compound & symmetry & case & functional & remark & result \\
\hline
baddeleyite-type HfO$_{2}$ & - & substitutional Li on the Hf site, spin magnetic moments of 1 and 0 μB in charge states -2 and -3, respectively & DD-r²SCAN & one charge is never the lowest (negative U); from an extrapolated curve; such values missed their lab check & relaxation energy (charge -2, from the geometry of charge -3) 1.42 eV; Huang Rhys factor (charge -2, from the geometry of charge -3) 39 \\
aqueous [TiOCl(H2O)4]⁺ & - & distorted octahedral, singlet & ωB97M-V/SMD//B3LYP-D4 with no outer waters & - & HOMO energy -10.607 eV; LUMO energy (may be a diffuse state) -0.027 eV; continuum solvation energy -418.5 kJ/mol; dipole moment (about the center of mass) 16.85 D \\
aqueous [Fe(C2H3O2)(H2O)5]²⁺ & - & octahedral, sextet, ligand bound by 1 carboxyl O; ligand, in any protonation state: acetate & ωB97M-V/SMD//B3LYP-D4 with no outer waters & - & HOMO energy -10.932 eV; LUMO energy (may be a diffuse state) -2.069 eV; continuum solvation energy -954.7 kJ/mol; dipole moment (about the center of mass) 16.63 D \\
gaseous InCl3(PMe3) & - & name: trichloro(trimethylphosphine)indium & ωB97M-V//ωB97X-D3(BJ) & - & change in the cation's energy on relaxing from the neutral's geometry (the cation is in loosely held pieces) -1.08 eV \\
antipolar orthorhombic (Pbca) HfO2 with Sc on 6.25% of the cation sites and F on 3.12% of the anion sites & - & stress-free, one quasi-random Hf30Sc2O62F2 cell & HSE06 on r²SCAN+rVV10 geometries & not checked against measurements & highest filled level relative to the polar Pca21 phase's (aligned at the anions) -0.11 eV; lowest empty level relative to the polar Pca21 phase's (aligned at the anions) -0.17 eV \\
a-InGaZnO$_{4}$ at a low density of 4.75 g/cm³ & - & O atom (bonded to 2 In and 1 Ga; 3.31 Å from the defect) at interstitial H (charge -1; as a hydroxyl; nearest metals In at 2.6 Å, Zn at 2.7 Å, In at 2.7 Å, Ga at 3.0 Å and Ga at 3.1 Å) & HSE06 on r²SCAN geometries & such values missed their lab check; a learned potential made the glass; metals trap two of the electrons, and in HSE06 such forms are almost never as stable as charge +1 & quadrupole coupling C_Q of ¹⁷O 5.62 MHz \\
B-Ta$_{2}$O$_{5}$ & C2/c & substitutional Bi on the Ta site & DFT-r2SCAN & - & unpaired electrons (charge +2) 0.0; unpaired electrons (charge +1) 1; unpaired electrons (charge 0) 0.0; unpaired electrons (charge -2) 0.0 \\
Mo(HN(CH3)2)(N(CH3)2)(NH2) adsorbed on Mo/N-terminated β-Mo2N(001) & - & - & RPBE//rev-vdW-DF2 & the same calculation in rev-vdW-DF2 missed its lab check & formation energy (against Mo(s), CH4(g), NH3(g) and H2(g)) 3.87 eV \\
N substituting for O at the 180° domain wall on (010) in ferroelectric orthorhombic (Pca2_1) HfO$_{2}$ & - & defect with charge -1 at (0.25, 0.75, 0.25) of the nonpolar parent unit cell, 3-coordinate oxygen site, one per 53 Å² of a Pbca-like wall that reverses the tetragonal pattern and keeps the polar layers in register & PBEsol on r²SCAN+rVV10 geometries & not checked against measurements; uncorrected for its images' field, which can attract the wall & binding energy to the wall (positive if they attract) 0.049 eV; size of its energy difference between the two domains 0.000 eV \\
HfF$_{4}$ (100) & - & reaction Hf(PMe3)2* + 4 F* → Hf vacancy + HfF4(PMe3)2(g) at a top Hf atom (originally bonded to 6 F), surface area of 1.52 nm² per cell & HSE06-D3(BJ)//r²SCAN+rVV10 & not checked against measurements; a state may be metastable & desorption energy of the etch product 3.64 eV \\
a (100) superlattice of rutile TiO2 and SnO2 & - & 3 and 3 cation planes in turn, stress-free & HSE06 on r²SCAN+rVV10 geometries & not checked against measurements & energy relative to 0.5 rutile TiO2 + 0.5 rutile SnO2 67.0 meV per formula unit \\
Ga-Zn-O in the amorphous phase (Ga:Zn at. ratio 1:1) & - & O atom (neighbours Ga at 1.85 Å (which has 4 O), Ga at 1.87 Å (3 O), Zn at 1.95 Å (4 O); 1.81 Å from the defect) at an O vacancy holding one H (charge -1; as H on metal; the missing O was bonded to 2 Ga and 1 Zn; nearest metals Ga at 1.9 Å, Zn at 1.9 Å, Ga at 2.4 Å, Zn at 3.2 Å and Ga at 3.3 Å) & LAK on r²SCAN geometries & such values missed their lab check; a learned potential made the glass; metals trap two of the electrons, and in HSE06 such forms are almost never as stable as charge +1 & quadrupole coupling C_Q of ¹⁷O 4.90 MHz; field-gradient asymmetry η 0.35 \\